With r2SCAN+rVV10, we obtain for In2AlAsSe3 [P2221] a computed electronic band gap of 0.99 eV.
With DFT-r2SCAN, we obtain for Y₂ThRu₆ [C2/c, No. 15] a density ρ of 10.43 g/cc, an E_coh per atom of 6.08 eV atom⁻¹ and a DOS at EF of 0.90 per eV per atom.